First-principles data

La3IrCu5 (P-6m2)
functional: DFT (r2SCAN)
bulk modulus K: 79 GPa

ScHf (Pmma)
functional: DFT (r2SCAN)
bulk modulus K: 79 GPa

Pr3Th5As8 (R-3m)
functional: r2SCAN+rVV10
bulk modulus K: 96 GPa

HgIBr (Cmc21)
functional: r2SCAN+rVV10
bulk modulus K: 12 GPa

GaZr₃S₃ (No. 11)
functional: DFT (r2SCAN)
bulk modulus K: 79 GPa

Cs₃Ca₂Cl₇ (No. 139)
functional: r2SCAN+rVV10
bulk modulus K: 24 GPa

Hf₇ZrO₁₆ (No. 1)
functional: DFT (r2SCAN)
bulk modulus K: 220 GPa

Li4Mo3O8 (C2)
functional: r2SCAN+U+rVV10
bulk modulus K: 79 GPa